{"formula": "4H SiC(10-10) with a Li2PdO2(011) [Immm] overlayer", "xc": "r2SCAN+rVV10", "work of separation [J/m²]": 1.88, "shortest distance across [Å]": 1.72, "interface dipole [eV]": -2.55}